With DFT-PBEsol, we obtain for ordered In0.5Ga0.5N (space group P3m1, #156) (uniaxial strain ε = -1% along [0001]) an energy relative to the unstrained cell of 1.195 meV/atom and a uniaxial stress, positive in tension of -2.510 GPa.

With DFT-PBE, we obtain for Pb3ZrTi2O9 (space group Cm, #8) a calculated band gap of 2.1 eV.

Calculations on a 2D form of BiSbTe3 (biaxial strain ε∥ = +0.75%) with DFT-PBE yield an ionization potential of 5.2 eV.

Calculations on MoSeTe (space group P-6m2) with HSE06@PBE yield a calculated band gap of 1.0 eV.

With DFT-PBE, we obtain for Ti3Pt3GeSi2 (space group P-6, #174) (using the Ti3Co3GeSi2 cell parameters) a density of states within about 0.2 eV of the Fermi level of 0.567 states/eV per atom.

Calculations on ZrTi2W3N6 (space group P3m1, #156) with PET-OMAD-S (machine-learned potential) (remark: without LO-TO splitting) yield a highest zone-center phonon frequency of 914 cm⁻¹.

Calculations on Sb2CoFeO6 (space group R3, #146) with PET-OMat-S (machine-learned potential) yield a bulk modulus of 78 GPa.

With DFT-PBE, we obtain for YCoP (space group P63/mmc, #194) a lattice constant a of 3.836 Å and a lattice constant c of 15.95 Å.